Simulation summary

- BiSn<sub>4</sub>In<sub>10</sub> (I4/m), neutral vacant Sn site, 30-atom cell, from the pure elements: PET-OMAD-S (machine-learned potential) defect formation enthalpy ΔH<sub>f</sub> 0.4 eV
- Ca<sub>3</sub>Sb<sub>2</sub>S<sub>4</sub>Te<sub>2</sub> (C2/m), neutral vacant Ca site (site 1 of 2), 33-atom cell, from the pure elements: r²SCAN+D3(BJ) defect formation enthalpy ΔH<sub>f</sub> 7.0 eV
- Bi<sub>2</sub>Zn<sub>2</sub>Ba (P-3m1): BEEF-vdW electronic density of states near the Fermi level (within about 0.4 eV) 0.116 states/eV per atom
- V<sub>2</sub>MgO<sub>2</sub>F<sub>8</sub> (C2/m), 2D sheet, 3 layers: r²SCAN+D3(BJ) VBM depth below vacuum 10.2 eV
- SnPtTe2S2 (P-1): r²SCAN+rVV10 energy at which optical absorption first reaches 10 per micrometre 1.227 eV, reflectance R at λ = 589 nm 44.75 %, 589 nm refractive index 3.832, imaginary part of the refractive index at 589 nm 2.097, 193 nm refractive index 1.622, imaginary part of the refractive index at 193 nm 2.110
- Hf<sub>2</sub>CN<sub>4</sub>(11-20) slab (P-3m1), 7.0 Å film: optB88-vdW VBM depth below vacuum 5.3 eV
- SnTiO3, sheet: r2SCAN meta-GGA calculated largest energy gap near the Fermi level 2.506 eV, calculated HOMO-LUMO gap 2.506 eV
- Cu<sub>2</sub>BaP<sub>2</sub> (Cmme), substitutional As impurity at the P site (4-fold site), 1 in 12: r2SCAN meta-GGA electronic density of states near the Fermi level (within about 0.4 eV) 0.351 states/eV per atom
- ZnPt<sub>5</sub>Mn<sub>2</sub> (Pbam): MACE-MPA-0 (machine-learned potential) bulk modulus B 217 GPa
- half-Heusler TiRhSb (F-43m), Sc substituting for Ti, 1 in 8: r2SCAN meta-GGA (remark: doubtful) net spin magnetisation per cell 0.409 μB, largest atomic spin magnetic moment 0.063 μB
- ScLaB<sub>2</sub>O<sub>6</sub> (R-3), substitutional Ba impurity at the La site, 1 in 4: HSE06 hybrid DFT calculated largest energy gap near the Fermi level 6.335 eV, calculated HOMO-LUMO gap 0.000 eV, net spin magnetisation per cell 1 μB, largest atomic spin magnetic moment 0.090 μB
- PdCoLa<sub>2</sub>C (P4/mmm), substitutional Ag impurity at the Pd site, 1 in 6: AM05 electronic density of states near the Fermi level (within about 0.4 eV) 0.581 states/eV per atom